When LiAsF₆ [No. 148] is calculated with GGA-PBEsol, the theoretical energy gap is 5.30 eV.